DFT results

Mg2 Ni3 Pt3 (Pmmm) by PBEsol => isotropic aggregate VP 4.756 km s⁻¹, polycrystalline transverse sound velocity 2.516 km s⁻¹, Debye temperature from elastic constants 352.5 K
aluminium monotelluride (Fm-3m) by MACE-MPA-0 (machine-learned potential) => isotropic aggregate VP 3.701 km s⁻¹, polycrystalline transverse sound velocity 2.196 km s⁻¹, Debye temperature from elastic constants 246.4 K
O4 Sr3 Zn1 (Pm-3m) by PBEsol => isotropic aggregate VP 5.860 km s⁻¹, polycrystalline transverse sound velocity 3.370 km s⁻¹, Debye temperature from elastic constants 447.4 K
Al2 Dy6 O1 (Fm-3m) by MACE-MPA-0 (machine-learned potential) => isotropic aggregate VP 3.909 km s⁻¹, polycrystalline transverse sound velocity 2.234 km s⁻¹, Debye temperature from elastic constants 253.8 K
Ge1 Li1 Lu1 Ni1 (F-43m) by MACE-MPA-0 (machine-learned potential) => isotropic aggregate VP 4.686 km s⁻¹, polycrystalline transverse sound velocity 2.713 km s⁻¹, Debye temperature from elastic constants 363.3 K
MgZn3Se4 (P-43m) by PET-MAD-S 1.6+D3(BJ) (machine-learned potential) => isotropic aggregate VP 4.433 km s⁻¹, polycrystalline transverse sound velocity 2.337 km s⁻¹, Debye temperature from elastic constants 272.8 K
FeCo2S4 (C2/m) by r2SCAN (remark: doubtful: it relaxed to a cell whose proportions differ from the given one's by over 8%) => isotropic aggregate VP 5.209 km s⁻¹, polycrystalline transverse sound velocity 3.370 km s⁻¹, Debye temperature from elastic constants 448.4 K
L12 Ni3Sn (Pm-3m) by PET-OMat-S (machine-learned potential) => isotropic aggregate VP 5.256 km s⁻¹, polycrystalline transverse sound velocity 2.805 km s⁻¹, Debye temperature from elastic constants 397.7 K